With r2SCAN+rVV10, we obtain for CaSr<sub>2</sub>Te<sub>3</sub> (space group Immm) a number of 5s electrons per tellurium atom in filled states of 1.8, a band center ε_5s − E<sub>VBM</sub> of occupied Te states of -9.84 eV, a number of 5p electrons per tellurium atom in filled states of 5.4 and a band center ε_5p − E<sub>VBM</sub> of occupied Te states of -1.41 eV.

With DFT-r2SCAN, we obtain for IrK<sub>2</sub>Te<sub>3</sub>O<sub>12</sub> (space group C2/m) a number of 5p electrons per tellurium atom in filled states of 1.2, a band center ε_5p − E<sub>VBM</sub> of occupied Te states of -7.35 eV, a number of 2p electrons per oxygen atom in filled states of 4.9 and a band center ε_2p − E<sub>VBM</sub> of occupied O states of -4.13 eV.

With r2SCAN+rVV10, we obtain for CeRbTe<sub>2</sub> (space group R-3m) a number of 4p electrons per rubidium atom in filled states of 6.0, a band center ε_4p − E<sub>VBM</sub> of occupied Rb states of -11.55 eV, a number of 5d electrons per cerium atom in filled states of 1.8, a number of 4f electrons per cerium atom in filled states of 1.2, a band center ε_4f − E<sub>VBM</sub> of occupied Ce states of -0.16 eV and a number of 5s electrons per tellurium atom in filled states of 1.7.

Calculations on AcCuIrO5 (space group P-1) with r2SCAN+U yield a number of 3d electrons per copper atom in filled states of 9.2, a band center ε_3d − E<sub>VBM</sub> of occupied Cu states of -4.05 eV, a number of 6d electrons per actinium atom in filled states of 1.0, a band center ε_6d − E<sub>VBM</sub> of occupied Ac states of -3.97 eV, a number of 5f electrons per actinium atom in filled states of 0.4 and a band center ε_5f − E<sub>VBM</sub> of occupied Ac states of -3.58 eV.

Calculations on Mo<sub>3</sub>Nb<sub>2</sub>Ti<sub>3</sub> (space group Immm) with DFT-r2SCAN yield a number of 3d electrons per titanium atom in filled states of 2.8, an occupied Ti 3d band centre relative to E<sub>F</sub> of -1.45 eV, a number of 4d electrons per niobium atom in filled states of 4.3, an occupied Nb 4d band centre relative to E<sub>F</sub> of -1.87 eV, a number of 4d electrons per molybdenum atom in filled states of 5.4 and an occupied Mo 4d band centre relative to E<sub>F</sub> of -1.78 eV.

Calculations on IrLaSr<sub>2</sub>O<sub>6</sub> (space group C2/m) with DFT-r2SCAN yield a number of 2p electrons per oxygen atom in filled states of 5.0 and a band center ε_2p − E<sub>VBM</sub> of occupied O states of -3.48 eV.

With r2SCAN+rVV10, we obtain for C9H16DyNaO9 (space group P-1) a number of 2p electrons per oxygen atom in filled states of 4.7 and a band center ε_2p − E<sub>VBM</sub> of occupied O states of -2.79 eV.

With DFT-r2SCAN, we obtain for GaCu<sub>3</sub>Ca<sub>4</sub> (space group Pmm2) a number of 3d electrons per copper atom in filled states of 9.8, an occupied Cu 3d band centre relative to E<sub>F</sub> of -3.05 eV, a number of 4s electrons per gallium atom in filled states of 1.7, an occupied Ga 4s band centre relative to E<sub>F</sub> of -6.09 eV, a number of 4p electrons per gallium atom in filled states of 3.2 and an occupied Ga 4p band centre relative to E<sub>F</sub> of -1.78 eV.

With DFT-r2SCAN, we obtain for LaSiP3 (space group P21/c) a number of 5d electrons per lanthanum atom in filled states of 1.9, a band center ε_5d − E<sub>VBM</sub> of occupied La states of -2.90 eV, a number of 4f electrons per lanthanum atom in filled states of 0.2, a band center ε_4f − E<sub>VBM</sub> of occupied La states of -1.47 eV, a number of 3p electrons per silicon atom in filled states of 2.4 and a number of 3p electrons per phosphorus atom in filled states of 3.7.

Calculations on C<sub>17</sub>H<sub>15</sub>N<sub>2</sub>O<sub>2</sub> (space group Cc) with r2SCAN+rVV10 yield a number of 2p electrons per nitrogen atom in filled states of 2.7 and a band center ε_2p − E<sub>VBM</sub> of occupied N states of -6.91 eV.

Calculations on NiCr3(PO4)6 (space group P1) with r2SCAN+U yield a number of 3d electrons per nickel atom in filled states of 8.0, an occupied Ni 3d band centre relative to E<sub>F</sub> of -3.53 eV, a number of 3d electrons per chromium atom in filled states of 3.9, an occupied Cr 3d band centre relative to E<sub>F</sub> of -3.75 eV, a number of 3p electrons per phosphorus atom in filled states of 1.0 and an occupied P 3p band centre relative to E<sub>F</sub> of -5.39 eV.

Calculations on FeMoSb (space group F-43m) with DFT-r2SCAN yield a number of 5p electrons per antimony atom in filled states of 3.5 and an occupied Sb 5p band centre relative to E<sub>F</sub> of -4.87 eV.

With DFT-r2SCAN, we obtain for Ga<sub>9</sub>Hf<sub>2</sub>Mg (space group P4/mmm) a number of 5d electrons per hafnium atom in filled states of 3.3, an occupied Hf 5d band centre relative to E<sub>F</sub> of -3.04 eV, a number of 4s electrons per gallium atom in filled states of 1.1, an occupied Ga 4s band centre relative to E<sub>F</sub> of -6.39 eV, a number of 4p electrons per gallium atom in filled states of 2.1 and an occupied Ga 4p band centre relative to E<sub>F</sub> of -4.21 eV.

Calculations on URh6Si4 (space group P-6m2) with DFT-r2SCAN yield a number of 3p electrons per silicon atom in filled states of 2.6 and an occupied Si 3p band centre relative to E<sub>F</sub> of -4.52 eV.

Calculations on IrMg<sub>2</sub>Ge (space group P6<sub>3</sub>/mmc) with DFT-r2SCAN yield a number of 5d electrons per iridium atom in filled states of 8.4, an occupied Ir 5d band centre relative to E<sub>F</sub> of -2.82 eV, a number of 4s electrons per germanium atom in filled states of 1.6, an occupied Ge 4s band centre relative to E<sub>F</sub> of -9.29 eV, a number of 4p electrons per germanium atom in filled states of 3.4 and an occupied Ge 4p band centre relative to E<sub>F</sub> of -3.65 eV.

Calculations on Bi<sub>2</sub>Ag<sub>3</sub>Cs<sub>3</sub> (space group R-3m) with r2SCAN+rVV10 yield a number of 5p electrons per cesium atom in filled states of 6.0, a band center ε_5p − E<sub>VBM</sub> of occupied Cs states of -9.30 eV, a number of 4d electrons per silver atom in filled states of 9.9, a band center ε_4d − E<sub>VBM</sub> of occupied Ag states of -3.84 eV, a number of 6s electrons per bismuth atom in filled states of 1.8 and a band center ε_6s − E<sub>VBM</sub> of occupied Bi states of -10.01 eV.